G0W0@ωB97X-D3(BJ)//ωB97X-D3(BJ) run on gaseous MoO2Cl2(thf), name: dichlorodioxo(tetrahydrofuran)molybdenum (remark: not checked against measurements) finished: binding energy of occupied level 25 (counted from the highest, with levels of like energy grouped) = 25.4 eV, binding energy of occupied level 26 (counted from the highest, with levels of like energy grouped) = 28.4 eV, binding energy of occupied level 27 (counted from the highest, with levels of like energy grouped) = 33.0 eV
G0W0@ωB97X-D3(BJ)//ωB97X-D3(BJ) run on gaseous Mo(MeCp)(CO)2, name: dicarbonyl(methylcyclopentadienyl)molybdenum (remark: not checked against measurements) finished: binding energy of occupied level 25 (counted from the highest, with levels of like energy grouped) = 24.2 eV, binding energy of occupied level 26 (counted from the highest, with levels of like energy grouped) = 27.2 eV, binding energy of occupied level 27 (counted from the highest, with levels of like energy grouped) = 33.2 eV
G0W0@ωB97X-D3(BJ)//ωB97X-D3(BJ) run on gaseous Ti(C5Me5)(OMe)3, name: trimethoxo(pentamethylcyclopentadienyl)titanium (remark: not checked against measurements) finished: binding energy of occupied level 25 (counted from the highest, with levels of like energy grouped) = 22.8 eV, binding energy of occupied level 26 (counted from the highest, with levels of like energy grouped) = 24.3 eV, binding energy of occupied level 27 (counted from the highest, with levels of like energy grouped) = 26.9 eV, binding energy of occupied level 28 (counted from the highest, with levels of like energy grouped) = 29.2 eV, binding energy of occupied level 29 (counted from the highest, with levels of like energy grouped) = 29.7 eV